{"compound": "Cd4 Na1 P3", "space_group": "R-3m", "method": "r2SCAN+rVV10", "bulk modulus K [GPa]": 49}
{"compound": "Ba1 Ir1 O4", "space_group": "P-1", "method": "r²SCAN", "bulk modulus K [GPa]": 66}